Simulation summary

We ran DFT (r2SCAN) on a Ge monovacancy near the interface between SiO2 and Ge(001) (depth 3.4 Å in Ge (interface 1), site coordinated by 4 Ge) (remark: one site in one model; shallow levels aren't counted) and found that its stable charge with the Fermi level at the VBM of Ge is -1 e and its stable charge with the Fermi level at the CBM of Ge is -2 e.
When the reaction AlH3(N(CH3)3)* → AlH3* + N(CH3)3* on Al-terminated Al3Ti(110) precovered with 17.9 Ti per nm² (lateral cell area: 1.4 nm²) is calculated with optB88-vdW//rev-vdW-DF2 (remark: the same calculation in rev-vdW-DF2 missed its lab check on clean surfaces' barriers; the surface itself rearranges; the program warned about an electronic state; further bonds break past the saddle), the energy of the transition state relative to the gas-phase reactant is -3.32 eV and the energy of the transition state less that on the clean surface, both relative to the gas is -2.47 eV.
We ran r²SCAN+rVV10 on the 6-cation-layer rutile (P42/mnm) SnO2(110) slab in vacuum ((2×1) supercell, clean surfaces, 2 N_O + 1 V_O per 43 Å², dopants in the outermost cation layer) (remark: not checked against measurements) and found that its solution energy (taking up NH3 and giving off H2O) is 1.820 eV per N and its change on doping in the vacuum-level step (face near the dopants minus far face) is -0.50 eV.
We ran LAK on r²SCAN geometries on an O atom (bonded to 2 In, 1 Ga and 1 Zn; 3.82 Å from the defect) at interstitial H (charge -1; as a hydroxyl; nearest metals Zn at 2.6 Å, In at 2.8 Å, Ga at 2.8 Å, In at 2.8 Å and Zn at 2.9 Å) in amorphous mixed oxide of indium, gallium and zinc in the atomic proportions 3:1:2 (remark: such values missed their lab check; a learned potential made the glass; it may ionize in a larger cell; metals trap two of the electrons, and in HSE06 such forms are almost never as stable as charge +1) and found that its quadrupole coupling C_Q of ¹⁷O is 4.21 MHz.
We ran DFT (r2SCAN) on an Al atom (bonded to 8 Ti at 2.65 to 2.81 Å and 1 Y at 3.41 Å; bonded to the added Y; 0.3 Å into the electrode from the electrode's outer plane) at Y on Hf's site (2.9 Å into the monoclinic HfO2(001) from the electrode's outer plane) in a stack of monoclinic HfO2(001) between Ti3AlC(001) electrodes (remark: one small model of the interface; the stack's own moments are left out) and found that its Bader charge of Al (ground state) is -1.26 e.
We ran PBEsol ΔSCF on r²SCAN+rVV10 geometries on a Ti atom (in C6H15O3Ti; bonded to 3 O, and to 2 O of the surface) of the adsorbed product of the step O-H* + Ti(OEt)4 → O-Ti(OEt)3* + EtOH on hydroxyl-covered anatase TiO2(001) with a terminal OH density of 4.7 × 10¹⁴ cm⁻² (θ = 0.78 nm⁻²) (remark: its lab check passed, but had no case like this; the real surface's full reconstruction is left out; the product may have lower forms; less sure for a transition metal in a compound) and found that its core-level Ti 2p3/2 binding-energy shift (relative to the substrate's own line) is -0.50 eV.
When a C atom (in a molecule with no bond to the surface; bonded to N and 2 C; C-N 1.37 Å, C-C 1.40 to 1.41 Å) of intact adsorbed benzotriazole on β-Si3N4(0001) termination carrying 6.0 NH2 + 6.0 NH per nm² (θ = 0.67 nm⁻²) is calculated with r²SCAN on r²SCAN+rVV10 geometries, the Bader charge of C (ground state) is 0.43 e, the Bader charge of C (with the core hole, counting its charge) is -0.84 e and the adsorbate's gain of Bader electrons with the core hole (which overstates the charge transfer) is 0.08.
When an Al–O defect pair (Al_C–O_C) in cubic C (carbon) [Fd-3m] (charge -2, spin 1/2, about C1 symmetry, nucleus: C with 1 O at 1.29 Å and 3 C at 1.50 to 1.53 Å, 3.0 Å from the atom with the most spin) is calculated with DD-PBE0 on HSE06 geometries, the isotropic ¹³C hyperfine coupling a is 26.1 MHz, the axial ¹³C hyperfine coupling b (A∥ = a + 2b) is 4.38 MHz and the net spin on the atom (in its Voronoi cell) is 0.028 electrons.
We ran TASK on an O vacancy near the interface of monoclinic ZrO2(001) on amorphous SiO2 (6.2 Å into the amorphous SiO2 from interface 2, at a site bonded to 2 Si) (remark: one site in one model; a metastable level in HSE06; includes a wider rearrangement of the stack; not converged with the cell's size; the same calculation in HSE06 missed its lab check) and found that its transition level above valence band of monoclinic ZrO2 (+2/+1) is 2.77 eV.
We ran r²SCAN with a full core hole on an O atom (neighbours In at 2.06 Å (which has 6 O), In at 2.06 Å (5 O), In at 2.17 Å (6 O)) in amorphous In-Ga-O with In:Ga = 3:1 (quenched structure 8, no defects, broadening of 1 eV, energy axis shifted so the ZnO peak matches experiment) (remark: not checked against measurements; a learned potential made the glass) and found that its peak cross-section of the O K-edge absorption (1st of 2 peaks) is 0.92 Mb and its peak cross-section of the O K-edge absorption (2nd of 2 peaks) is 0.83 Mb.
We ran r²SCAN on HSE06 geometries on vanadium incorporated on the Hf sublattice in monoclinic hafnia [P21/c] (charge 0, spin 1/2, about C1 symmetry, nucleus: V with 7 O at 1.84 to 2.34 Å, part of the defect and with the most spin) (remark: not checked against measurements) and found that its quadrupole coupling eQVzz/h of ⁵¹V is 9.74 MHz.
We ran r²SCAN+rVV10 on O2 on GaN(0001) with 75% of the top-layer Ga atoms bonded to H (not dissociated, surface concentration 0.95E14 cm-2) (remark: the slab has an unscreened polarization field; at best metastable, as a reacted form is lower in r2SCAN+rVV10) and found that its net Bader charge on the adsorbate is -0.04 e, its vacuum level shift on adsorption is -0.24 eV and its magnitude of the adsorbate's Hirshfeld spin moment is 1.89 μB.